{"formula": "PtNiAl2", "sg": "P21", "case": "(100) surface, 4.7 Å film", "xc": "GGA-PBE", "workfunction [eV]": 4.62}